Computed values

[HSE06 at r2SCAN's lattice] zincblende GaAs (F4̄3m), S-H pair (S_As–Hᵢ), defect charge 0, point group C3v: defect bond length d_H-Ga from a single-k-point calculation in the 64-site supercell = 1.615 angstrom, average distance between the defect S and its 3 neighbouring Ga atoms in a supercell of 64 lattice sites sampled at a single k-point = 2.383 angstrom